DFT results

We ran HISS on H-containing B_C complex near the SiO2/4H-SiC(11-20) interface (site 2.2 Å into 4H-SiC from slab interface 1) (remark: one site in one model; the passivant doesn't stay bonded at the defect; includes a wider rearrangement of the stack; its depth differs with its charge; the same calculation in HSE06 missed its lab check) and found that its transition level above valence band of 4H-SiC (+4/+3) is 0.00 eV, its transition level above valence band of 4H-SiC (+3/+2) is 0.16 eV and its transition level above valence band of 4H-SiC (+2/0) is 0.49 eV.